r2SCAN gives NiIn2 in #225 an ωp of 7.8 eV, a ⟨v_F²⟩^(1/2) of 1.02 ×10⁶ m/s, a logarithmic average phonon frequency ω_log of 14 meV, a λ-weighted rms phonon frequency √⟨ω²⟩ of 16 meV, a product λ⟨ω²⟩ of electron-phonon coupling strength and mean-square phonon energy of 65 meV² and an energy below which phonons contribute 50% of the EPC constant λ of 14 meV.
r2SCAN+rVV10 and r2SCAN predicts that magnesium telluride in #166 has a Fröhlich polaron constant α of conduction electrons of 0.684, a binding energy of the electron polaron of 24 meV, a m*_pol (electron) of 0.44 m0, a Fröhlich coupling constant α for holes of 0.985, a stabilisation energy of the hole polaron of 36 meV and a polaron-renormalized hole effective mass of 0.72 m0.
r2SCAN predicts that zinc hexafluorogermanate in #148 (remark: without LO-TO splitting) has a maximum zone-center phonon frequency (no LO-TO splitting) of 662 cm^-1.
r2SCAN+U predicts that weberite Na2NiInF7 has a Na root mean square displacement (1D RMSD) at 0 K of 0.071 Å, a Ni root mean square displacement (1D RMSD) at 0 K of 0.040 Å, an In root mean square displacement (1D RMSD) at 0 K of 0.035 Å and a F root mean square displacement (1D RMSD) at 0 K of 0.065 Å.